Computed values

DFT-r2SCAN predicts that AgInF₅ (Immm) has a maximum spin moment within an atomic sphere of 0.56 μB.